Crystal, Space group, Case, Theory, Remark, Result
gas-phase reaction SbI3 + NH3 → SbI2(NH2) + HI, -, -, PBE0-D3(BJ)//ωB97M-V, not checked against measurements; the saddle lies below the separated products; the barrier from the reactants' complex may be much higher, "enthalpy of activation at 298 K (one step, relative to separated reactants) 66.0 kJ mol⁻¹"
β-Si3N4(0001) with 6.0 NH2 and 6.0 NH per nm², -, "surface N atom (bonded to 2 H and Si, and to Zr of the adsorbate; donating an H bond to N; level with the adsorbate-free surface's top heavy atom; one of 3 alike) beside the adsorbed product of the step N-H* + ZrCl4 → N-ZrCl3* + HCl, coverage 0.67 per nm²", r2SCAN+rVV10, the product may have lower forms, internuclear distance of the nitrogen-hydrogen bond 1.01 angstrom; internuclear distance of the nitrogen-silicon bond 1.74 angstrom; d(N–Zr_ads) 2.46 angstrom; H···N distance of the donated hydrogen bond 2.26 angstrom
GaN:Be (P6₃mc) with [Be] = 9.2×10²⁰ cm⁻³ (2.08% of Ga sites), -, "neutral dopants on a regular lattice, r2SCAN cell of the dopant-free crystal, SOC off", LAK on r2SCAN geometries, not checked against measurements, calculated undoped host band gap 2.700 eV
gas-phase bond fission of SnF3I yielding SnF2I + F, -, -, B2GP-PLYP-D3(BJ)//ωB97X-D3(BJ), not checked against measurements, BDE at 0 K 4.47 eV
gas-phase reaction AsH2(SMe) → AsH + MeSH, -, -, transition-state theory on PBE0-D3(BJ), not checked against measurements; the saddle lies below the separated products; the products need a change of spin, base-10 logarithm of the high-pressure limiting rate constant (in s⁻¹) at 200 °C -5.8; base-10 logarithm of the high-pressure limiting rate constant (in s⁻¹) at 300 °C -2.4; base-10 logarithm of the high-pressure limiting rate constant (in s⁻¹) at 400 °C 0.0
BAs, F-43m, "S on As's site at the coherent twin boundary on (111), a rotation twin, charge +1", PBEsol on rescaled r2SCAN geometries (VASP), not checked against measurements; uncertain by about 0.005 eV from the potential step across the fault, "dopant segregation energy at the site closest to the fault plane, taken from the side of the polar fault with the lower dopant energy, negative values meaning segregation is favored 0.054 eV; minimum segregation energy over sites near the planar fault, for the side of the polar fault on which the defect has the lower energy, negative if bound to the fault -0.003 eV"
amorphous MoO3 with 4.1 OH per nm² (a model of molybdenum's native oxide), -, "HfCl4 adsorbed on a full inhibitor layer of aniline (bound by aniline + OH* → C6H6N* + H2O; 2.7 per nm²), less one molecule per cell,, 1.46 nm² cell", transition-state theory on optB88-vdW//r2SCAN+rVV10, not checked against measurements; one patch of a glass that a learned potential made; with estimated vibrations, activation energy for molecular desorption from the Arrhenius equation at 250 °C 1.40 eV; log10 of the first-order rate constant for molecular desorption in s⁻¹ at 150 °C 1.1; log10 of the first-order rate constant for molecular desorption in s⁻¹ at 250 °C 4.3; log10 of the first-order rate constant for molecular desorption in s⁻¹ at 350 °C 6.5
"Si(100)-(2×1), with one Br on each dimer atom", -, "one impact of a neutral 50 eV Ar atom, incident along the normal, on a line that passes 0.53 Å from Si 2.5 Å below the top and 1.39 Å from Si 3.8 Å below the top, slab at 0 K, at the moment of the greatest force on the projectile", r2SCAN molecular dynamics, "the slab is thin for this impact; one trajectory, not a mean", projectile depth below the topmost host atom (negative if above) 1.28 angstrom
transition state for O diffusion into Pt(111), -, "2.1 O/nm², most stable surface site ↔ most stable subsurface site within the top 2.15 Å", rev-vdW-DF2, -, height of O relative to the top atomic plane of the clean surface -0.88 angstrom; nearest O–Pt separation 1.95 angstrom; Bader charge on O -0.69 e
α-cristobalite SiO2(101) with 4.9 Q³ silanols/nm², -, "adsorbed product of the step O-Si(nPr)(OMe)2* + H2O → O-Si(nPr)(OH)(OMe)* + MeOH (earlier: Si(nPr)(OMe)3 binds at O-H and loses OMe as MeOH), adsorption density 0.61 nm⁻²", r2SCAN on r2SCAN+rVV10 geometries, the product may have lower forms, adsorbate-induced VL shift vs. the surface before adsorption -0.28 eV
the aqueous cleavage of the Si-N bond of Si(NH2)2F-NHSiH3 (a cluster model of silicon nitride) by H3PO4, -, "2 further explicit waters, etchant at 1 mol/L, associative path", r2SCAN-D4/SMD//B3LYP-D4, this method missed its lab check, "ΔG of the reactant complex vs. separated reactants (25 °C) -6.0 kJ mol⁻¹; relative Gibbs energy of TS1 (Si-O formation, 25 °C, separated reactants taken as zero) 0.7 kJ mol⁻¹; relative Gibbs energy of intermediate 1 (adduct, 25 °C, separated reactants = 0) -49.9 kJ mol⁻¹; ΔG‡ of TS2 (2 H transfers) measured from the separated reactants at 25 °C -47.9 kJ mol⁻¹; G_rel of intermediate 2 (adduct, 25 °C, reference: reactants at infinite separation) -69.4 kJ mol⁻¹; ΔG‡ for Si-O bond formation via TS3 measured from the separated reactants at 25 °C -47.2 kJ mol⁻¹"
ionizing collision of an electron with a free MoClBr molecule producing MoCl + Br⁺ + 2e, -, -, ωB97M-V//ωB97X-D3(BJ), not checked against measurements, thermochemical onset at 0 K 14.97 eV
hafnium carbide, No. 225, glide on (001) with slip vector 1/2[110], r2SCAN meta-GGA, -, modulus of the Burgers vector for this slip 3.282 angstrom
CH3 adsorbed on Ir(111)-(2×2)-O with 0.25 ML O in fcc hollows, -, molecularly adsorbed at 0.98 per nm², rev-vdW-DF2, not checked against measurements, adsorbate binding energy Eb (more negative = stronger binding) -2.33 eV
monoclinic HfO2, P21/c, "interstitial Au, charge 0, spin 1/2, about C1 symmetry, nucleus: O with 3 Hf at 2.08 to 2.12 Å, 2.65 Å from the atom with the most spin", r2SCAN on HSE06 geometries, this charge is never the stable one, quadrupolar coupling constant χ of oxygen-17 1.07 MHz; Voronoi spin population of the atom 0.036 electrons
gaseous MoO2Cl2(OH2), -, name: aquadichlorodioxomolybdenum, binary-encounter-Bethe (BEB) theory on Hartree-Fock orbitals with an ωB97M-V threshold, not checked against measurements; Hartree-Fock's electronic state may differ from DFT's, Maxwellian EII rate coefficient at kT_e = 2 eV 1.2e-16 m³/s; Maxwellian EII rate coefficient at kT_e = 3 eV 1.4e-15 m³/s; Maxwellian EII rate coefficient at kT_e = 5 eV 1.2e-14 m³/s; Maxwellian EII rate coefficient at kT_e = 10 eV 7.8e-14 m³/s
amorphous SiCN:H dielectric whose H atomic fraction is 21% (represented by Si46N32C26H28), -, "reaction Si-H + NH3 → Si-NH2 + H2 of one molecule with one Si-H bond, r(Si–H) = 1.49 Å, one bond selected for low ETS, attacked Si CN = 1 (H) + 3 (C), leaving H CN = 1 (Si)", r2SCAN+rVV10, this method missed its lab check on reaction energies; the glass is a bond-switching model; this glass's gap and easiest reactions may be those of defects, "ΔG of reaction with the byproduct outgassed at 25 °C, 1 bar per gas -0.63 eV; ΔG of reaction with the byproduct outgassed at 400 °C, 1 bar per gas -0.55 eV; ΔG of reaction with the byproduct outgassed at 900 °C, 1 bar per gas -0.49 eV"
clean C54-TiSi2(001), -, "inhibitor layer of (dimethylamino)trimethylsilane (bound by SiMe3(NMe2) → SiC3H9* + C2H6N*), simulation cell cross-section 1.57 nm²", RPBE//r2SCAN+rVV10, r2SCAN+rVV10 missed its lab check on layers' densities and losses; the slab has a lower form, reaction energy per molecule for raising the grafting density from 0 to 0.6 nm⁻² 0.16 eV; reaction energy per molecule for raising the grafting density from 0.6 to 1.3 nm⁻² 0.55 eV
zinc-blende GaP, F-43m, Ta on Ga's site, HSE06 hybrid DFT, -, "Ta–P nearest-neighbour bond length for charge +2 2.39 angstrom; Ta displacement from the ideal lattice site, charge state +2 0.10 angstrom; Ta–P nearest-neighbour bond length for charge +1 2.41 angstrom; Ta displacement from the ideal lattice site, charge state +1 0.08 angstrom; Ta–P nearest-neighbour bond length for charge 0 2.41 angstrom; Ta displacement from the ideal lattice site, charge state 0 0.04 angstrom"
interstitial O in non-crystalline Ga-Zn oxide of metal ratio Ga:Zn = 1:2, -, "peroxide site, bond lengths at q = 0: O–Zn 1.92 and 2.08 Å on one end, O–Ga 1.88 Å and O–Zn 2.03 Å on the other, EF = EC, μ_O = ½E(O2)", HSE06 hybrid DFT, "a learned potential made the glass; not checked against measurements, and a related check on crystals missed; a single hole may be bound too weakly; one site in one model", ΔEf (charge -1) -0.27 eV
an O vacancy near the interface of Al2O3 on Ge(001), -, "3.5 Å into the amorphous Al2O3 from interface 1, the upper (001) face of Ge against Al2O3, at a site bonded to 3 Al", HSE06 hybrid DFT, one site in one model; this method missed its lab check, "A_iso(27Al) of the atom with the highest spin population, q = +1 374.2 MHz"
amidinate ligand loss Al(Me-amd)(CH3)2* → Al(CH3)2* + Me-amd* on mixed Al/Ni-terminated NiAl(110), -, "Me-amd: N,N'-dimethylacetamidinate", rev-vdW-DF2, -, d(Al–N) at the transition state for the bond being cleaved 2.99 angstrom; modulus of the imaginary harmonic frequency of the transition structure on a rigid slab 50 1/cm; net Bader charge of the adsorbate at the transition state -0.20 e; ZPE correction to the forward barrier -0.04 eV
C vacancy with 3 N in place of 3 Si beside it near the interface of SiO2 on the polar faces of 4H-SiC, -, "at a depth of 3.8 Å in 4H-SiC, measured from interface 1 between its Si face (0001) and SiO2", HSE06 hybrid DFT, one site in one model; this method missed its lab check, C-13 A_iso for the atom with the most unpaired spin in the -2 charge state 249.8 MHz
amorphous InGaZnO4 of low density (5.53 g/cm³), -, "In atom (neighbours O at 2.11, 2.12, 2.14, 2.23, 2.29 and 2.32 Å; nearest metal Ga at 3.07 Å; 5.43 Å from the defect) at an O vacancy (charge +1; the missing O was bonded to 3 In; nearest metals In at 2.1 Å, In at 2.3 Å, In at 2.4 Å, Ga at 3.6 Å and Zn at 3.7 Å)", HSE06 on r2SCAN geometries, not checked against measurements; a learned potential made the glass; this method's Ga and In couplings were 30 to 70% too small in two measured radicals; the isotropic part lacks core polarization; this form is never the stable one in HSE06, A_iso(¹¹⁵In) 115 MHz; smallest-magnitude principal value of the ¹¹⁵In hyperfine tensor 113 MHz; second-strongest principal hyperfine coupling to the indium-115 nucleus 113 MHz; ¹¹⁵In hyperfine coupling tensor principal component (largest in magnitude) 118 MHz